TiVC2 (space group P4/mmm) by PBEsol => Debye temperature from elastic wave velocities 975.5 K